Computed values

α-cristobalite SiO₂(101) with a single-silanol density of 4.9 nm⁻², band of the bend of OH bonded to In (mixed with the torsion of OH bonded to Si; Si-O stretch of OH bonded to In and Si; 2 modes per cell) at the reacting site before the step In-O-H* + HfCl4 → In-O-HfCl3* + HCl (earlier: InMe3 binds at O-H and loses Me as CH4, then H2O replaces the grafted group's Me with OH, releasing CH4 (twice)), 1.6 nm² per periodic cell by r2SCAN+rVV10 (remark: such values missed their lab check in r2SCAN+rVV10) => intensity-weighted band center in the harmonic approximation 866 cm⁻¹, harmonic wavenumber ν̃ of the deuterated analogue (D instead of H) 654 cm⁻¹